Calculated properties

(10-10) face of AlN with no adsorbed species, recoil ejection of N from the surface, kick along the outward normal to the N atom, which has 3 N-Al bonds to the surface and is outermost, 0.93 nm² cell at 0 K, one trajectory after a recoil of 11.28 eV by r2SCAN molecular dynamics => height of the N atom above its initial position at 4.4 fs 0.54 angstrom, height of the N atom above its initial position at 9.35 fs 1.07 angstrom, height of the N atom above its initial position at 14.42 fs 1.51 angstrom, height of the N atom above its initial position at 21.83 fs 2.03 angstrom, height of the N atom above its initial position at 30.13 fs 2.54 angstrom, height of the N atom above its initial position at 39.3 fs 3.03 angstrom